{"formula": "CrZnSn2O6 (chromium zinc tin oxide)", "sg": "R3", "xc": "PBEsol", "remark": "doubtful", "spin polarization near the Fermi level [%]": 15.14}
{"formula": "EuAuGe (europium gold germanide)", "sg": "P-6m2", "xc": "M06-SX", "spin polarization near the Fermi level [%]": 8.99, "max. atomic spin moment ms [μ_B]": 6.763}
{"formula": "Au2CrO2 (gold chromium oxide)", "sg": "P-3m1", "xc": "AM05", "spin polarization near the Fermi level [%]": 87.05, "max. atomic spin moment ms [μ_B]": 2.185}
{"formula": "TiNb2Au9 intermetallic", "sg": "P-3m1", "xc": "r2SCAN", "spin polarization near the Fermi level [%]": 25.34}
{"formula": "MnRh2Al3 intermetallic", "sg": "P4/mmm", "case": "+3% equibiaxial strain in (110), other strain components zero", "xc": "HSE06", "remark": "doubtful: the cells may be in different spin or electronic states, so their differences needn't come from the stated change", "spin polarization near the Fermi level [%]": -28.59, "max. atomic spin moment ms [μ_B]": 4.100, "energy relative to the unstrained structure [meV/atom]": 14.25, "mean in-plane stress σ∥ (positive = tensile) [GPa]": 5.452}
{"formula": "Mn2CoSn", "sg": "F-43m", "case": "+2% biaxial strain in the (111) plane", "xc": "HSE06", "remark": "doubtful: the run may have ended in a false, metastable or unconverged electronic or spin state", "spin polarization near the Fermi level [%]": -63.78, "max. atomic spin moment ms [μ_B]": 4.096}
{"formula": "Ag3PdNi intermetallic", "sg": "P2/m", "xc": "r2SCAN", "remark": "doubtful", "spin polarization near the Fermi level [%]": -45.75}
{"formula": "Ni6SiGa", "sg": "P4/mmm", "xc": "HISS", "spin polarization near the Fermi level [%]": 98.90, "max. atomic spin moment ms [μ_B]": 0.670}
{"formula": "MgZrFe4 intermetallic", "sg": "F-43m", "xc": "r²SCAN+rVV10", "spin polarization near the Fermi level [%]": -65.82, "max. atomic spin moment ms [μ_B]": 2.455}
{"formula": "Pt7Ni2", "sg": "P-31m", "case": "at 5 GPa", "xc": "LDA", "remark": "doubtful", "spin polarization near the Fermi level [%]": -37.52}
{"formula": "Fe7NiN2 (iron nickel nitride)", "sg": "I4/mmm", "xc": "r2SCAN", "remark": "doubtful: two programs disagree under PBEsol", "spin polarization near the Fermi level [%]": -64.36}
{"formula": "K2HfRuO6 (potassium hafnium ruthenium oxide)", "sg": "Fm-3m", "xc": "r2SCAN", "spin polarization near the Fermi level [%]": 90.07, "max. atomic spin moment ms [μ_B]": 1.355}